Simulation summary

Q: What does PBEsol give for a neutral scandium-on-magnesium antisite (Sc(Mg)) in tetragonal MgSc2Mn intermetallic (space group P4/mmm) (32-site supercell)?
A: The mean outward shift of the defect site's first shell of neighbours is 0.007 Å and the largest shift of a host atom is 0.076 Å.

Q: What does r2SCAN give for a neutral Sc vacancy (11-fold site) in Sc6CuTe2 (space group P-62m) (27-atom cell)?
A: The mean outward shift of the defect site's first shell of neighbours is -0.008 Å and the largest shift of a host atom is 0.167 Å.

Task: estimate the r2SCAN result for a neutral copper-on-iron antisite (Cu(Fe)) in cubic CuMnFe4O8 (copper manganese iron oxide) (space group F-43m) (28-site supercell) (remark: doubtful).
Answer: mean outward shift of the defect site's first shell of neighbours 0.012 Å and largest shift of a host atom 0.047 Å

Q: What does r2SCAN give for a neutral copper vacancy (V(Cu)) in monoclinic RbNaCuP (rubidium sodium copper phosphide) (space group P2_1/m) (32-site supercell)?
A: The mean outward shift of the defect site's first shell of neighbours is 0.197 Å and the largest shift of a host atom is 0.580 Å.

Q: What does r2SCAN give for a neutral ytterbium vacancy (V(Yb)) (12-fold site) in monoclinic Yb3Cu4Si4 (ytterbium copper silicide) (space group C2/m) (33-site supercell)?
A: The mean outward shift of the defect site's first shell of neighbours is -0.073 Å and the largest shift of a host atom is 0.144 Å.

Q: What does r2SCAN give for a neutral lutetium vacancy (V(Lu)) in orthorhombic LuB2C (space group Pbam) (32-site supercell)?
A: The mean outward shift of the defect site's first shell of neighbours is 0.029 Å and the largest shift of a host atom is 0.127 Å.

Q: What does r2SCAN give for a neutral magnesium-on-tantalum antisite (Mg(Ta)) in rhombohedral Mg4Ta3MnN8 (magnesium tantalum manganese nitride) (space group R-3m) (32-site supercell)?
A: The mean outward shift of the defect site's first shell of neighbours is 0.055 Å and the largest shift of a host atom is 0.102 Å.

Task: estimate the r2SCAN result for a neutral copper vacancy (V(Cu)) (site 4 of 4) in orthorhombic ordered Hf0.5Zr0.5Cu3 (space group Pmm2) (32-site supercell).
Answer: mean outward shift of the defect site's first shell of neighbours -0.025 Å and largest shift of a host atom 0.298 Å

Q: What does r2SCAN give for a neutral vanadium-on-cobalt antisite in tetragonal V4Fe3Co intermetallic (space group P4/mmm) (32-site supercell) (remark: doubtful)?
A: The mean outward shift of the defect site's first shell of neighbours is 0.004 Å and the largest shift of a host atom is 0.014 Å.

Task: estimate the r2SCAN result for a neutral germanium-on-tin antisite (Ge(Sn)) (site 5 of 6) in monoclinic ordered Sn0.6Ge0.2Si0.2 (space group Cm) (30-site supercell).
Answer: mean outward shift of the defect site's first shell of neighbours -0.134 Å and largest shift of a host atom 0.157 Å

Task: estimate the r2SCAN result for a neutral La vacancy (site 2 of 3) in La3LuO6 (space group Pm) (30-atom cell).
Answer: mean outward shift of the defect site's first shell of neighbours 0.227 Å and largest shift of a host atom 0.809 Å

Q: What does PBEsol give for a neutral cobalt vacancy (V(Co)) in tetragonal SmCoIn5 intermetallic (space group P4/mmm) (28-site supercell) (remark: not the ground state)?
A: The mean outward shift of the defect site's first shell of neighbours is -0.003 Å and the largest shift of a host atom is 0.007 Å.

Q: What does r2SCAN give for a neutral niobium vacancy (Vac(Nb)) (next to 13 Nb and 1 V) in tetragonal Nb7V intermetallic (space group I4/mmm) (32-site supercell) (remark: doubtful: the result may have an error that comes from the set-up or the analysis)?
A: The mean outward shift of the defect site's first shell of neighbours is -0.022 Å.

Task: estimate the PBEsol result for a neutral Fe vacancy (next to 8 Fe and 4 Pd) in Fe6PtPd (space group P4/mmm) (32-atom cell).
Answer: mean outward shift of the defect site's first shell of neighbours -0.045 Å and largest shift of a host atom 0.087 Å

Q: What does r2SCAN give for a neutral magnesium vacancy (V(Mg)) in tetragonal CsRbMg2Sb2 (cesium rubidium magnesium antimonide) (space group P4mm) (24-site supercell)?
A: The mean outward shift of the defect site's first shell of neighbours is 0.044 Å and the largest shift of a host atom is 0.153 Å.

Q: What does r2SCAN give for a neutral yttrium-on-rhodium antisite (Y(Rh)) (site 2 of 2) in tetragonal Y4Rh3Au intermetallic (space group P4/mmm) (32-site supercell)?
A: The mean outward shift of the defect site's first shell of neighbours is 0.165 Å and the largest shift of a host atom is 0.312 Å.